Within DFT (PBEsol), an isolated Zr adatom on Cu(111) (remark: the same calculation in r2SCAN+rVV10 missed its lab check on metal adatoms; functionals disagree on its spin) is found to have an adsorption energy relative to the free atom (negative = bound) of -4.706 eV.